Compound; Symmetry; Case; Theory; Remark; WF [eV]; lab value
ZrC; Fm-3m; (111) surface, 16.3 Å slab, with a stepped cut in a cell of 6.66 × 6.66 Å at 60°; r2SCAN; "may depend on the slab's thickness; r2SCAN probably overstates the clean faces' magnetism"; 4.53; ZrC (Fm-3m): work function 3.8 eV